DFT results

HSE06 predicts that a N self-interstitial next to a N self-interstitial in AlN (charge +1, spin 1/2, about C1 symmetry, nucleus: N with 2 N at 1.34 to 1.39 Å and 1 Al at 1.78 Å, part of the defect, 1.34 Å from the atom with the most spin) has a ¹⁴N principal hyperfine coupling constant (smallest in magnitude) of 0.29 MHz, an intermediate-magnitude principal value of the ¹⁴N hyperfine tensor of 1.25 MHz, a largest-magnitude principal component of the nitrogen-14 hyperfine interaction of 60.1 MHz and a core-polarization contribution to the ¹⁴N isotropic hyperfine coupling constant of -19.0 MHz.